Within DFT (PBEsol), Zr4TiAg (P4/mmm) is found to have a resistivity at 300 K of 89.0 μΩ cm. W2MoSi (P42/mmc) (lattice parameters set to V2MoSi values) was studied in r2SCAN meta-GGA, where its resistivity at 300 K equals 9.5 μΩ cm. Within r2SCAN meta-GGA, LaCoNiB2 (I-4m2) is found to have a resistivity at 300 K of 16.5 μΩ cm. Pd2AgGa (P4/mmm) was studied in r2SCAN meta-GGA, where its resistivity at 300 K equals 5.1 μΩ cm.